Within LDA, CdCaAsI [#25] (P = 1 GPa) (remark: doubtful) is found to have a harmonic mean of the directional hole effective masses of 1.787 m₀.

Ta2O5 [#59] was studied in vdW-DF, where its electron effective mass m* equals 0.42 m₀.